Calculated properties

Crystal, Symmetry, Method, Remark, Result
SnBa₃S₄, Pmm2, r2SCAN+rVV10, -, computed minimum direct band gap with spin-orbit coupling 0.97 eV
CoAgPO₄, I4̄, r2SCAN+U, -, energy offset ΔE to the next same-spin valence band 0.25 eV
C9H14N3O10S3Sm, P-1, r2SCAN+rVV10, 4f levels left out, computed minimum direct band gap 3.64 eV
K₂GeO₃, Cmc2₁, r2SCAN, -, hole effective mass along the c axis 15 m0; hole effective mass along the a axis 18 m0; m_h* (∥ b) 38 m0
AlGa₃Ag₄, C2/m, r2SCAN, -, elastic tensor component C44 10.9 GPa; elastic tensor component C55 33.8 GPa; elastic tensor component C66 15.1 GPa; elastic tensor component C15 13.2 GPa; elastic tensor component C25 -4.7 GPa; elastic tensor component C35 0.1 GPa
C₄H₂₂Cl₃O₁₀Pr, P1̄, r2SCAN+rVV10 shifted to the HSE06 gap, -, "589 nm refractive index along an indicatrix axis inclined at 41° to b 1.60; RI at 589 nm (vibration direction 36° from a) 1.60; refractive index (589 nm, 18° from c) 1.62"
C₁₂H₁₄Br₂I₄N₂Pb, P2₁/c, HSE06, -, computed minimum direct band gap 2.84 eV; computed band gap with SOC 2.08 eV; computed minimum direct band gap with spin-orbit coupling 2.08 eV
Ti4Au2Ga5, P2/m, r2SCAN, -, ρλ along the worst axis 60.9 ×10⁻¹⁶ Ω m²